Simulation summary

BiAs [R3m, #160] by LDA -> volume 27 Å³ per atom
CoAg$_{4}$ [P$\bar{1}$, #2] by EAM (force field) -> volume 16 Å³ per atom